At the PBE+D4 level, Li3Cd [Fm-3m, cubic] shows a bulk modulus of 23 GPa.

According to vdW-DF-cx, La3Si2N3O4 [Immm, orthorhombic] (biaxial ε∥ = +2.25%, (001) plane) has a mean electron mass of 0.53 m_e.

At the PET-OMat-S (machine-learned potential) level, Zr2FeCu3 [R-3m, rhombohedral] shows a volume of 14.8 Å³/atom.

At the PET-OMAD-S (machine-learned potential) level, V3Hf2Ta3C8 [Pm, monoclinic] (biaxial ε∥ = +1%, (100) plane) shows an energy relative to the unstrained cell of 3.721 meV/atom and a mean in-plane stress, positive in tension of 5.705 GPa.

According to DFT (PBEsol), HfSnS4 [Cmmm, orthorhombic] has a density of states within about 0.2 eV of the Fermi level of 0.078 states/eV per atom.

According to DFT (PBE), AsI3 [P-31m] (remark: doubtful: it includes the strain energy of another functional's geometry) has an energy of formation of -0.32 eV/atom. In the lab, AsI3 (D0_5, trigonal, R-3) shows a formation enthalpy of -58.2 kJ/mol (298 K).

According to optB88-vdW, Mg4SnSiO8 [F-43m, cubic] has a Poisson's ratio (Hill average) of 0.273, a longitudinal speed of sound in a polycrystal of 7.915 km/s, a transverse speed of sound in a polycrystal of 4.426 km/s and an elastic Debye temperature of 663.5 K.

At the SevenNet-l3i5 (machine-learned potential) level, Pd3Ga2Sn2 [Cm, monoclinic] (remark: without LO-TO splitting) shows a top optical phonon of 211 cm-1.

At the PET-OMAD-S+D3(BJ) (machine-learned potential) level, Y2ScInN4 [I4/mmm, tetragonal] (biaxial ε∥ = -2%, (110) plane) (remark: without LO-TO splitting) shows a top optical phonon of 599 cm-1.

According to SCAN, Ti2Nb2VN5 [I4mm, tetragonal] (biaxial ε∥ = +1%, (100) plane) has a density of states within about 0.2 eV of the Fermi level of 0.497 states/eV per atom.

According to DFT (r2SCAN), Sr2HfSnO6 [Fm-3m, cubic] has a hole mass (harmonic mean over directions) of 1.192 m_e.

At the DFT (PBEsol) level, Sc6InB2Sb [P4/mmm, tetragonal] shows an energy of formation of -0.59 eV/atom.